B20 nickel monosilicide [P2₁3, cubic], +2% uniaxial strain along [001], other dimensions held
functional: PBE
mean NN distance: 2.378 Å
smallest first-neighbour distance of silicon: 2.378 Å
maximum first-shell bond length around silicon: 2.486 Å

trigonal InCu₂ScO₄ [P3̄m1, trigonal]
functional: HSE06
calculated minimum vertical band gap: 2.865 eV

orthorhombic TiGe₃O₈ [Immm, orthorhombic]
functional: PET-OMAD-S (machine-learned potential)
volume: 10 Å³/atom

orthorhombic ordered Sn₀.₅Si₀.₅O₂ [Cmmm, orthorhombic], at 3 GPa
functional: LDA
direction-averaged hole mass mh (harmonic mean): 1.302 m_e